Computed values

unsupported ultrathin film of alpha-phase Ga2O3 (corundum, R-3c) consisting of 5 cation layers parallel to (0001), hkl relative to a 5.0 Å × 5.0 Å × 13.4 Å cell, unpassivated by one-shot HSE06 on r2SCAN+rVV10 orbitals and geometries (remark: this method missed its lab check; the k-mesh can miss a band edge) → IP (bulk VBM, average of both sides) 8.04 eV
a free-standing (11-20) film of 5 cation layers cut from wurtzite (P63mc) AlN, bare by r2SCAN+rVV10 (remark: the same calculation in HSE06 missed its lab check; the k-mesh can miss a band edge) → IP (bulk VBM, average of both sides) 6.37 eV
a free-standing (011) film of 12 cation layers cut from non-polar orthorhombic (Pbcn) ZrO2, indexed on a 5.0 × 5.6 × 5.2 Å cell, bare by one-shot HSE06 on r2SCAN+rVV10 orbitals and geometries (remark: not checked against measurements; the Pbcn crystal isn't quite a minimum; the film left that phase as it relaxed, and what it became depends on the search; the k-mesh can miss a band edge) → VBM depth below the mean vacuum level of the two faces 6.83 eV, electron affinity E_vac − E_C (avg. of both sides) 1.33 eV, calculated energy band gap (counting any surface states) 5.50 eV
unsupported (100) nanosheet comprising 6 cationic layers of m-HfO2 (P21/c), after adsorption of 1 HF per 27 Å² on each of the two surfaces by one-shot HSE06 on r2SCAN+rVV10 orbitals and geometries (remark: this method missed its lab check; sensitive to the arrangement of H; the k-mesh can miss a band edge) → IP (bulk VBM, average of both sides) 9.04 eV
free-standing Hf0.5Zr0.5O2 slab (parent phase: antipolar orthorhombic Pbca, orientation: (100), cation layers: 7), indexing cell: 10.0 × 5.2 × 5.1 Å, cation order: alternating Hf/Zr planes, adsorbates: none by r2SCAN+rVV10 (remark: the same calculation in HSE06 missed its lab check; the k-mesh can miss a band edge) → IP (bulk VBM, higher-vacuum-level side) 7.91 eV, ionization energy from the bulk VBM at the surface with the lower vacuum level 7.77 eV
unsupported (100) slab of rutile GeO2 (space group P42/mnm) containing 10 cation layers, before adsorption by one-shot HSE06 on r2SCAN+rVV10 orbitals and geometries (remark: not checked against measurements; the k-mesh can miss a band edge) → VBM depth below the mean vacuum level of the two faces 9.59 eV, electron affinity E_vac − E_C (avg. of both sides) 5.77 eV, calculated energy band gap (counting any surface states) 3.82 eV
a free-standing (100) film of 6 cation layers cut from θ (C2/m) Al2O3, indexed on a 11.8 × 2.9 × 5.6 Å cell, 2×1 cell, with 2 H2O taken up on each face per 33 Å² cell by one-shot HSE06 on r2SCAN+rVV10 orbitals and geometries (remark: not checked against measurements; sensitive to the arrangement of H; the k-mesh can miss a band edge) → VBM depth below the mean vacuum level of the two faces 6.92 eV, electron affinity E_vac − E_C (avg. of both sides) 1.12 eV, calculated energy band gap (counting any surface states) 5.80 eV
unsupported (101) slab of rutile TiO2 (space group P42/mnm) containing 6 cation layers, 2×1 slab, coverage of 2 HCl per 50 Å² on each face by one-shot HSE06 on r2SCAN+rVV10 orbitals and geometries (remark: this method missed its lab check; sensitive to the arrangement of H; the k-mesh can miss a band edge) → IP (bulk VBM, average of both sides) 8.71 eV
free-standing (11-20) film of 5 cation layers cut from hexagonal (P-3m1) La2O3, hkl relative to a 3.9 Å × 3.9 Å × 6.1 Å cell, unpassivated by r2SCAN+rVV10 (remark: not checked against measurements; the k-mesh can miss a band edge) → VBM depth below the mean vacuum level of the two faces 4.07 eV, electron affinity E_vac − E_C (avg. of both sides) 0.94 eV, calculated energy band gap (counting any surface states) 3.13 eV
substrate-free film of 10 cation layers cut parallel to (11-20) from a wurtzite-type ZnO crystal (P63mc), 1 O replaced by NH on each surface per 29 Å² cell by one-shot HSE06 on r2SCAN+rVV10 orbitals and geometries (remark: not checked against measurements; sensitive to the arrangement of H; the k-mesh can miss a band edge) → VBM depth below the mean vacuum level of the two faces 6.29 eV, electron affinity E_vac − E_C (avg. of both sides) 3.65 eV, calculated energy band gap (counting any surface states) 2.64 eV